Calculated properties

We ran HSE06 on the (100) Pd7InSb2As2 surface (space group C2/m) (t_film = 8.1 Å) and found that its work function is 4.54 eV. We ran r2SCAN on a neutral Ga-on-Nb antisite in Nb2Zn3Ga (space group R-3m) (24 atoms per supercell) and found that its density of states within about 0.4 eV of the Fermi level is 0.420 states/eV per atom. When the (110) surface of Rb3TaSe2Po2 (space group Fmm2) (12.7 Å film) is calculated with HSE12, the electron affinity is 2.85 eV. When the (110) Cr2FeAl surface (space group F-43m) (t_film = 6.0 Å) is calculated with optB86b-vdW (remark: doubtful: it includes the strain energy of another functional's geometry), the surface energy is 2.62 J/m². We ran PBEsol on Pt4NiAl4Co (space group Amm2) and found that its volume is 13.4 Å³ per atom. We ran HSE06 on the (100) VAlO3 surface (space group P2_1/m) (t_film = 19.6 Å) (remark: not the ground state) and found that its surface energy is 1.57 J/m². We ran PET-OMat-S (machine-learned potential) on CdZn3S3Te (space group Imm2) and found that its shear modulus (Hill average) is 24.14 GPa, its Young's modulus (Hill average) is 63.20 GPa, its highest zone-centre vibration of the computed cell is 288.7 cm⁻¹, its Poisson's ratio (Hill average) is 0.309, its longitudinal speed of sound in a polycrystal is 4.346 km/s and its transverse speed of sound in a polycrystal is 2.284 km/s. When the (110) Pd4AuZn5 surface (space group P4/mmm) (t_film = 6.1 Å) is calculated with PBEsol, the work function is 4.65 eV.